Formula  Symmetry  System  Method  Result
ScZrN  P-6m2  -1.5% biaxial strain in the (11-20) plane  PBEsol  lowest optical phonon at the zone centre (negative if imaginary) 46.74 cm⁻¹
Ba2P  Pnnm, orthorhombic  -  PET-OMat-S (machine-learned potential)  bulk modulus 22 GPa
BeHg6S2Se5  R3m, rhombohedral  -  vdW-DF2  energy of formation -0.07 eV per atom
Bi5AlIn4  I-4, tetragonal  -  SevenNet-0 (machine-learned potential)  energy of formation 0.02 eV per atom